DFT results

MGGAC gives C10H10O4S2 (P-1, #2) (at 2 GPa) a m_e* of 1.45 m0. PBEsol gives Ta4IrCu3Al4 (Amm2, #38) (at 10 GPa) a DOS within ~0.4 eV of E_F of 0.556 states/eV per atom. r²SCAN predicts that ZrNiGa (P63/mmc) has a DOS within ~0.2 eV of E_F of 0.886 states/eV per atom. HSE06 gives Zr2CrWTa4C8 (P-1, #2) (+3% equibiaxial strain in (001)) a DOS within ~0.4 eV of E_F of 0.252 states/eV per atom, a spin polarization near the Fermi level of -4.04 %, a maximum atom-resolved spin moment of 2.651 μ_B, a strain energy E_s of 38.99 meV per atom and a ⟨σ_∥⟩ (tension positive) of 17.75 GPa. PBEsol gives Y5O7 (C2/m, #12) a cell volume per atom of 13.4 Å³/atom. MACE-MPA-0 (machine-learned potential) gives tetragonal spinel ZnV2O4 (+3% equibiaxial strain in (100)) a strain energy E_s of 14.42 meV per atom and a ⟨σ_∥⟩ (tension positive) of 6.748 GPa. PBEsol gives Mg3Zn3S5Se (P1, #1) a m_h* (harmonic average over directions) of 0.511 m0. MACE-MPA-0 (machine-learned potential) gives Ir7Ni2 (P-31m, #162) (lattice parameters set to Co7Ni2 values) a C44 of 333.8 GPa, a ν_VRH of 0.341, a polycrystalline P-wave velocity of 8.006 km s⁻¹, a shear sound speed (polycrystalline) of 3.933 km s⁻¹ and a θ_D from elastic constants of 592.4 K. PBEsol predicts that Cr2TiTa2C5 (R3m, #160) has a spin polarization near the Fermi level of 44.94 % and a maximum atom-resolved spin moment of 1.578 μ_B. optB88-vdW gives Sr4CuAuBi2 (P4/mmm) a Hill shear modulus of 21.20 GPa, a Young's modulus E in the Hill approximation of 53.30 GPa, a C11 of 64.02 GPa, a C12 of 30.13 GPa, a C13 of 15.87 GPa and a C33 of 76.93 GPa. HSE06 gives Pb2ZnS2Se (Cmc2_1, #36) (lattice parameters set to Cd2ZnS2Se values) a theoretical minimum direct energy gap of 1.471 eV. HSE06 predicts that MgPb2SSe2 (Cmc2_1, #36) (lattice parameters set to MgCd2SSe2 values) has a theoretical band gap of 0.33 eV.